First-principles data

Compound & Space group & System & Functional & Result \\
\hline
Sr6PtTi5O18 (103) surface & C2/m, no. 12 & on: cation & DFT (r2SCAN) & adsorption energy E_ads of H2O on a surface metal or metalloid cation -1.40 eV; adsorption energy E_ads of NH3 on a surface metal or metalloid cation -2.21 eV; relative energy of adsorption ΔE_ad(H2O) − ΔE_ad(NH3) at a surface metal or metalloid ion 0.81 eV \\
Cd2Hf3O8 & C2/m, no. 12 & - & DFT (r2SCAN) & mean atomic volume 14 Å3/atom \\
Mg3MoO6 & R-3 & - & DFT (r2SCAN) & E_form -2.6 eV per atom \\
Pt17Ge9 & Cm, no. 8 & neutral Pt monovacancy (V_Pt), Pt-rich conditions & DFT (r2SCAN) & E_f 0.2 eV \\